Formula & Symmetry & Method & Magnetic moment [μB/atom] \\
\hline
monoclinic Al1 Co1 Pt1 & C2/m & r²SCAN & 0.44 \\